DFT (r2SCAN) gives Pt2TiHf3N (Immm) a number of electrons in occupied 5d states per Hf atom of 2.8, an occupied Hf 5d band center relative to the Fermi level of -2.70 eV, a number of electrons in occupied 3d states per Ti atom of 2.7, an occupied Ti 3d band center relative to the Fermi level of -2.33 eV, a number of electrons in occupied 5d states per Pt atom of 8.8 and an occupied Pt 5d band center relative to the Fermi level of -4.00 eV.
DFT (r2SCAN) gives Bi2Zr7 (P-62m) a spectral width of the indefinite-permittivity range of 0.00 eV and an average interband ε₂ between 800 and 2500 nm of 45.